Computed values

V_Al near the interface of coherently strained Al0.5Ga0.5N on GaN(0001), Al0.5Ga0.5N side of interface 2, which is the N-polar (000-1) face of GaN, 1.0 Å in, 4 N nearest neighbours; HSE06 (remark: one site in one model; this method missed its lab check); vertical level above valence band of GaN (charge 0 to -1): 1.94 eV; relaxation energy after the vertical transition (charge 0 to -1): 0.65 eV; vertical level above valence band of GaN (charge -1 to 0): 0.75 eV; relaxation energy after the vertical transition (charge -1 to 0): 0.55 eV; mass-weighted displacement ΔQ between the charge states (0/-1): 1.9 amu^½ Å
H interstitial near where Si3N4 meets the (1-100) face of GaN, on the a-Si3N4 side, 1.3 Å from interface 2, bonds: 1 N at charge +1, 1 Si at charge -1; HSE06 (remark: one site in one model; one charge is only metastable; the H stays a proton, with its electrons on the stack's own atoms; its depth differs with its charge; this method missed its lab check; includes rebonding); vertical level above valence band of GaN (charge 0 to +1): 2.85 eV; relaxation energy after the vertical transition (charge 0 to +1): 2.27 eV; mass-weighted displacement ΔQ between the charge states (+1/0): 4.8 amu^½ Å
V_Al near the interface of coherently strained Al0.25Ga0.75N on GaN(0001), Al0.25Ga0.75N side of interface 2, which is the N-polar (000-1) face of GaN, 6.1 Å in, 4 N nearest neighbours; HSE06 (remark: one site in one model; a metastable level; the defect moves or rebonds away from this site; a broken-symmetry spin state; this method missed its lab check; includes rebonding); vertical level above valence band of GaN (charge +2 to +1): 1.96 eV; relaxation energy after the vertical transition (charge +2 to +1): 1.02 eV; mass-weighted displacement ΔQ between the charge states (+2/+1): 11.8 amu^½ Å
a Ga vacancy near the interface of SiO2 on GaN(1-100), 1.5 Å into the GaN from interface 2, at a site bonded to 4 N; HSE06 (remark: one site in one model; one charge is only metastable; the defect moves or rebonds away from this site; this method missed its lab check); vertical level above valence band of GaN (charge +4 to +3): 0.47 eV; relaxation energy after the vertical transition (charge +4 to +3): 0.89 eV; mass-weighted displacement ΔQ between the charge states (+4/+3): 2.4 amu^½ Å
Ga vacancy near the Al2SiO5/GaN(0001) interface, 6.1 Å into the GaN from interface 1 (Ga-face (0001) GaN against Al2SiO5), site bonded to 4 N; HSE06 (remark: one site in one model; this method missed its lab check); vertical level above valence band of GaN (charge 0 to -1): 1.82 eV; relaxation energy after the vertical transition (charge 0 to -1): 0.51 eV; vertical level above valence band of GaN (charge -1 to 0): 0.80 eV; relaxation energy after the vertical transition (charge -1 to 0): 0.50 eV; mass-weighted displacement ΔQ between the charge states (0/-1): 1.9 amu^½ Å
Ga vacancy near the HfO2/GaN(0001) interface, 3.5 Å into the GaN from interface 1 (Ga-face (0001) GaN against HfO2), site bonded to 4 N; HSE06 (remark: one site in one model; this method missed its lab check); vertical level above valence band of GaN (charge -2 to -3): 2.71 eV; relaxation energy after the vertical transition (charge -2 to -3): 0.71 eV; vertical level above valence band of GaN (charge -3 to -2): 1.41 eV; relaxation energy after the vertical transition (charge -3 to -2): 0.59 eV; mass-weighted displacement ΔQ between the charge states (-2/-3): 2.0 amu^½ Å